{"compound": "yttrium oxide YO2", "space_group": "C2/m, no. 12", "system": "(0 1 0) surface plane, 9.3 Å thick", "method": "HISS", "calculated energy gap [eV]": 4.50}
{"compound": "tantalum sulfide Ta5S8", "space_group": "C2/m, no. 12", "method": "r²SCAN+D3(BJ)", "calculated energy gap [eV]": 0.00}
{"compound": "LaSb (lanthanum antimonide)", "system": "(110) thin film, ≈15-Å-thick layer", "method": "PBEsol+SOC", "calculated energy gap [eV]": 0.00}
{"compound": "(1 1 0)-oriented intermetallic Sc4PdAg3 surface", "space_group": "P4/mmm, no. 123", "system": "11.8 Å thick", "method": "optB88-vdW", "calculated energy gap [eV]": 0.00}
{"compound": "La2AsTe", "space_group": "Pmmn, no. 59", "method": "HSE03", "calculated energy gap [eV]": 0.00}
{"compound": "ordered CdSe0.25Te0.5S0.25", "space_group": "Pm, no. 6", "method": "r2SCAN", "calculated energy gap [eV]": 0.54}
{"compound": "Fe8Co2Pd4CuNi", "space_group": "I4/mmm", "method": "N12", "calculated energy gap [eV]": 0.00}
{"compound": "Cs2LiIrBr6", "space_group": "P-3m1", "system": "(11-20) surface, 7.4 Å film", "method": "HSE06", "calculated energy gap [eV]": 3.34}
{"compound": "HgZnS2", "system": "(100) film, about 10 Å thick (on the ordered crystal's own axes)", "method": "PBEsol", "calculated energy gap [eV]": 1.25}
{"compound": "Mg5CdS6", "system": "(010) film, about 11 Å thick ({110} on the underlying cubic axes)", "method": "HSE06", "calculated energy gap [eV]": 2.44}
{"compound": "orthorhombic silver indium diselenide", "method": "WC", "remark": "doubtful: the gap is so narrow that the bands may be crossed or inverted", "calculated energy gap [eV]": 0.12, "measured": "AgInSe2 (chalcopyrite, I-42d): band gap 1.2 eV (298 K)"}
{"compound": "ordered Zn0.5Mg0.25Cd0.25S0.75Se0.25", "space_group": "Pm, no. 6", "method": "HSEsol", "calculated energy gap [eV]": 2.71}
{"compound": "FrLiZnPo2", "space_group": "I-4m2", "system": "(100) surface, 4.6 Å film", "method": "HSE06", "calculated energy gap [eV]": 1.97}
{"compound": "(10-10)-oriented intermetallic Zr2Ni4ZnAl surface", "space_group": "P-3m1, no. 164", "system": "7.0 Å thick", "method": "HSE06", "calculated energy gap [eV]": 0.00}
{"compound": "Sc2AlB3N6", "space_group": "P31m, no. 157", "method": "HSEsol", "calculated energy gap [eV]": 3.55}
{"compound": "InAu7Ge2", "space_group": "I4/mmm", "system": "(100) surface, 8.7 Å film", "method": "PBEsol", "calculated energy gap [eV]": 0.00}
{"compound": "InGa3Al2As6", "space_group": "C2", "system": "(100) surface, 18.2 Å film", "method": "HSE06", "calculated energy gap [eV]": 1.54}
{"compound": "(10-10)-oriented intermetallic Mg2Ga surface", "space_group": "P-62m, no. 189", "system": "6.7 Å thick", "method": "r²SCAN+SOC", "calculated energy gap [eV]": 0.00}
{"compound": "HfSeH2", "space_group": "R3m, no. 160", "method": "HSE06", "calculated energy gap [eV]": 1.14}
{"compound": "(11-20)-oriented intermetallic AuCu5Sn6 surface", "space_group": "P-31m, no. 162", "system": "10.8 Å thick", "method": "HSE06", "calculated energy gap [eV]": 0.00}
{"compound": "cobalt nickel boride CoNi3B4", "space_group": "Cm, no. 8", "method": "PBEsol", "calculated energy gap [eV]": 0.00}
{"compound": "calcium yttrium sulfide CaYS2", "space_group": "P63/mmc, no. 194", "system": "(11-20) surface plane, 7.7 Å thick", "method": "r2SCAN", "calculated energy gap [eV]": 0.00}
{"compound": "rhombohedral barium bismuthate", "method": "HSE06", "calculated energy gap [eV]": 0.98}
{"compound": "(0 1 0)-oriented intermetallic Y2CuAl3 surface", "space_group": "Cm, no. 8", "system": "8.9 Å thick", "method": "HSE06", "calculated energy gap [eV]": 0.00}
{"compound": "Bi3SbS2Te4", "space_group": "Pm, no. 6", "system": "2D slab, 2-layer", "method": "r²SCAN+D3(BJ)", "calculated energy gap [eV]": 0.47}
{"compound": "ordered In0.5Al0.5P0.75Sb0.25", "space_group": "Cm, no. 8", "method": "HISS", "calculated energy gap [eV]": 1.38}
{"compound": "ordered Cs1.5K1.5As", "space_group": "R-3m, no. 166", "method": "r2SCAN", "calculated energy gap [eV]": 0.00}
{"compound": "InAlS2", "space_group": "Ima2", "system": "(010) surface, 13.5 Å film", "method": "HSE06", "calculated energy gap [eV]": 1.67}
{"compound": "hafnium niobium antimonide HfNb2Sb", "space_group": "Cmcm, no. 63", "system": "(0 0 1) surface plane, 7.1 Å thick", "method": "PBEsol", "calculated energy gap [eV]": 0.00}
{"compound": "strontium tin phosphide Sr4SnP", "space_group": "P4/mmm, no. 123", "system": "(1 0 1) surface plane, 13.1 Å thick", "method": "HSE06", "calculated energy gap [eV]": 0.00}
{"compound": "intermetallic Sc2ZrPd", "space_group": "P4/mmm, no. 123", "method": "HSE06", "calculated energy gap [eV]": 0.00}
{"compound": "pyrite iridium(IV) sulfide", "method": "revTPSS", "calculated energy gap [eV]": 0.00, "measured": "IrS2 (orthorhombic, Pnma): optical gap 0.9 eV (polycrystal, p-type)"}